DFT results

formula; space group; case; functional; remark; result
Fe1 La1 O6 Ra2; No. 225; -; r2SCAN+rVV10; not the ground state; net magnetic moment μ 0.30 μ_B/atom
Ir1 Rh1 Ta1 Zn1; No. 119; -; OFR2; -; calculated band gap 0.00 eV
ZrGe2O6; Cm; -; HSE06; -; calculated smallest direct gap 5.631 eV
Nb1 O7 Sn2 Ta1; No. 8; -; r2SCAN; -; "average distance from Nb to its 4 nearest neighbors 1.892 Å; average distance from Ta to its 4 nearest neighbors 1.900 Å"
Ag4 Al1 Zn2; No. 139; -; MACE-MPA-0 (machine-learned potential); doubtful: it relaxed to a cell whose proportions differ from the given one's by over 8%; "shear modulus (VRH average) 20.45 GPa; Hill Young's modulus E_H 56.30 GPa; elastic constant C11 87.78 GPa; elastic constant C12 65.36 GPa; elastic constant C13 73.70 GPa; elastic constant C33 84.71 GPa"
Ag1 In1 S1 Se1; No. 166; -; MACE-MPA-0 (machine-learned potential); -; "elastic constant C11 11.32 GPa; elastic constant C12 78.43 GPa; elastic constant C13 6.04 GPa; elastic constant C33 10.59 GPa; elastic constant C44 5.76 GPa"
Ag2CuSiTe4; I-42m; +2% uniaxial strain along [001]; r2SCAN+SOC; -; "average DOS within approximately ±0.2 eV of the Fermi level 0.437 states/eV per atom; strain-induced change in total energy 1.115 meV atom⁻¹; longitudinal stress in uniaxial tension (+) or compression (−) 0.664 GPa"
Ag7 Si1; No. 225; -; MACE-MPA-0 (machine-learned potential); -; B_0 82 GPa
ZnIn2SnO6; R-3; -; PET-OMat-S+D3(BJ) (machine-learned potential); without LO-TO splitting; ω_max(Γ) 626 1/cm
Cd1 Cu1 I3; No. 12; -; r2SCAN+D3(BJ); without LO-TO splitting; ω_max(Γ) 179 1/cm
Cu4 Ge1 Hg2 S8 Si1; No. 6; uniaxial [100] strain of -0.5%; PBEsol; -; "strain-induced change in total energy 0.185 meV atom⁻¹; longitudinal stress in uniaxial tension (+) or compression (−) -0.622 GPa"
Rh4NiIrAl6; I4/mmm; -; PET-OMat-S (machine-learned potential); -; B_0 188 GPa